Computed values

When Ag5Li3 (P4/mmm) (at 12 GPa) is calculated with HSE06, the density of electronic states g(E) within roughly 0.2 eV on either side of the Fermi level is 0.241 states/eV per atom.
We ran PBEsol on Cs2MgI4 (P21/m) and found that its mean distance d_avg of the 4 nearest atoms from the Mg site is 2.715 Å.
When BaSrHgGe (F-43m) is calculated with PET-OMAD-S (machine-learned potential), the compression modulus is 33 GPa.
We ran r²SCAN on monoclinic ordered CdSe0.125S0.375Te0.5 (Pm) (at 3 GPa) and found that its volume is 28.9 Å^3/atom.
When orthorhombic intermetallic Pd3Co2 (Cmmm) is calculated with PBEsol+SOC, the net spin moment is 0.95 Bohr magnetons per atom.
When orthorhombic Cu2CdGeS2Te2 (Fmm2) is calculated with HSE06, the calculated band gap Eg is 0.86 eV.
We ran PET-OMat-S (machine-learned potential) on Nb2MoAl (Fm-3m) and found that its softest optical mode frequency at q = 0 (negative if unstable) is 127.2 cm⁻¹.
We ran r²SCAN on SrCu4Sn2 (I4/mcm) and found that its density of electronic states g(E) within roughly 0.4 eV on either side of the Fermi level is 0.277 states/eV per atom.